| Formula | Space group | System | Method | Result |
|---|---|---|---|---|
| Ni2Ge | Pnma | (010) surface, 3.8 Å film | GGA-PBEsol | electronic DOS in a window of about ±0.2 eV centered on the Fermi energy 1.125 states/eV per atom |
| (110) CsCl-type SiRu surface | - | 10.3 Å film | GGA-PBEsol | electronic DOS in a window of about ±0.2 eV centered on the Fermi energy 0.356 states/eV per atom |
| Ru5Rh | C2/m | (100) surface, 6.5 Å film | GGA-PBEsol | electronic DOS in a window of about ±0.2 eV centered on the Fermi energy 0.982 states/eV per atom |
| CsCuCl₂Br | Cmcm | - | r2SCAN meta-GGA | electronic DOS in a window of about ±0.2 eV centered on the Fermi energy 0.595 states/eV per atom; spin polarisation in the vicinity of the Fermi level -99.51 %; maximum site-projected spin moment 0.564 μB |
| Ag-Pd-Sn compound Ag₂PdSn | Pmmn | (100) surface plane, 9.4 Å film | GGA-PBEsol | electronic DOS in a window of about ±0.2 eV centered on the Fermi energy 0.379 states/eV per atom |
| MnP-type PdSi | Pnma | - | RPBE | electronic DOS in a window of about ±0.2 eV centered on the Fermi energy 0.273 states/eV per atom |
| (110) B2 CoFe surface | - | 4.0 Å film | r2SCAN meta-GGA | electronic DOS in a window of about ±0.2 eV centered on the Fermi energy 0.668 states/eV per atom; spin polarisation in the vicinity of the Fermi level -54.08 %; maximum site-projected spin moment 3.010 μB |
| NbPdSi | Pnma | (001) surface, 3.7 Å film | GGA-PBE | electronic DOS in a window of about ±0.2 eV centered on the Fermi energy 0.735 states/eV per atom |